La2Sb/AlN(10-10) interface
functional: r²SCAN with HSE06 band edges
remark: this method failed its lab check
n-type SBH: 2.29 eV
p-type SBH: 3.32 eV

PdSb/3C-SiC(001) interface
functional: r²SCAN
specific interfacial energy: 1.48 J/m^2

TiAl(001)/RuSe2(100)
functional: r²SCAN+rVV10
remark: this method failed a lab check: work of separation
work of separation per unit area: 3.44 J/m^2

Cmcm ZrSi2(010) on Pm-3n V3Si(100)
functional: r²SCAN+rVV10
work of separation per unit area: 4.68 J/m^2
shortest nearest-neighbor distance across the interface: 2.31 Å
work function difference (film minus the substrate): 1.68 eV